Computed values

We ran DFT-LDA on tetragonal (P42/nmc) ZrO2:Pb with Pb at a cation-site fraction of 9.38% and compensating V_O at an O-site fraction of 4.69% (stress-free, one quasi-random Zr29Pb3O61 cell) (remark: the same calculation in r2SCAN+rVV10 missed its lab check; the tetragonal cell is distorted, and is tetragonal only on average) and found that its mean static dielectric constant at fixed strain is 38.0, its lowest principal static κ at fixed strain is 27.7, its second-largest principal static permittivity at constant strain is 30.9 and its ε_max^S (static, largest principal value) is 55.4.